Calculated properties

Within LDA, C6H18Cr2N12 (R-3) (at 4 GPa) is found to have a net moment of 0.16 μB/atom. Within HSE06, SrPtO3 (P63/mmc) (remark: doubtful) is found to have a calculated band gap of 3.43 eV. Within HSE06+BSE, Ca2SnO4 (No. 55) (+3% biaxial strain in the (001) plane, other dimensions held) is found to have a refractive index at 589 nm with excitons of 2.039. Within r²SCAN, NaSbO2 (No. 15) is found to have a hole mass (harmonic mean over directions) of 0.898 m_e. Within GFN1-xTB (tight binding), VRh8 (No. 139) (remark: without LO-TO splitting) is found to have a top optical phonon of 221 cm-1. Within r²SCAN, VMnCo4Ga2 (No. 160) (R3m order with 25% unlike pairs) is found to have a density of states within about 0.4 eV of the Fermi level of 0.514 states/eV per atom, a spin polarisation near the Fermi level of 32.34 %, a largest spin moment on one atom of 3.392 μB and an energy relative to the R-3m order with 100% unlike pairs of 61.09 meV/atom. Nb2VPt (No. 131) (spins alternating (100) planes) was studied in HSE06, where its calculated band gap equals 0.00 eV. TlSeS (No. 14) was studied in HSE06+D3(BJ) (remark: doubtful: the cell's symmetry or starting geometry may have kept it from a lower structure), where its calculated band gap equals 1.19 eV. NaAcPb2S4 (No. 66) was studied in HSE06, where its energy relative to the I4/mmm order equals 24.07 meV/atom. Within PET-OMat-S (machine-learned potential), Sc2AuAl4Ge2 (No. 139) (remark: without LO-TO splitting) is found to have a top optical phonon of 306 cm-1. Within DD-PBE0, TlYbBr3 (No. 221) (on the lattice of CsYbBr3) (remark: 4f levels left out) is found to have a calculated smallest direct gap of 5.645 eV. Within r²SCAN+rVV10+SOC, Ba2Cu2Cd2Te5 (No. 1) (at 1.5 GPa) is found to have a calculated smallest direct gap of 1.190 eV. Fe3CoPt2 (No. 10) (-2.4% biaxial strain in the (010) plane) was studied in PBEsol, where its longest distance from Pt to its first shell of neighbours equals 2.958 Å and its strain normal to the (010) plane equals 2.571 %. Zr3Ga4 (No. 71) was studied in SG4, where its volume equals 18.2 Å³/atom. La2YMn4Sn4 (No. 71) (at 4 GPa) was studied in PBEsol (remark: not the ground state), where its net moment equals 1.12 μB/atom. ordered Ga0.375Al0.625N (No. 6) (Pm order with 58% unlike pairs) was studied in r²SCAN, where its calculated smallest direct gap equals 3.862 eV. Mn2Fe5Pd (No. 44) was studied in PBEsol (remark: not the ground state), where its volume equals 10.8 Å³/atom. Within HSE06, tetragonal SrSnO3 (I4/mcm) is found to have an onset of strong absorption (10 per μm) of 5.243 eV, a reflectance at 589 nm of 9.477 %, a refractive index at 589 nm of 1.889, an extinction coefficient at 589 nm of 0.000, a refractive index at 193 nm of 2.089 and an extinction coefficient at 193 nm of 0.236. Zr2Au4Cd3 (No. 164) was studied in HSEsol, where its density of states within about 0.2 eV of the Fermi level equals 0.322 states/eV per atom. Within HSE06, Zn2Mg2SSe3 (No. 156) is found to have a calculated smallest direct gap of 2.910 eV. Within r²SCAN, Ga4Al3InAs6P2 (No. 8) is found to have a hole mass (harmonic mean over directions) of 0.218 m_e. SrCuO2 (No. 63) was studied in PBEsol, where its net moment equals 0.04 μB/atom. Within PBEsol, RbAsI4O12 (C2) is found to have a volume of 16.6 Å³/atom. Fe5Pd (No. 164) was studied in PBEsol (remark: doubtful: the average over energy may be far from the value at the Fermi level itself, and can even change the other way), where its density of states within about 0.2 eV of the Fermi level equals 1.167 states/eV per atom and its spin polarisation near the Fermi level equals -36.75 %.